DFT results

formula & symmetry & functional & compression modulus [GPa] \\
\hline
TiInF$_{6}$ & P-1, #2 & r2SCAN+U & 20 \\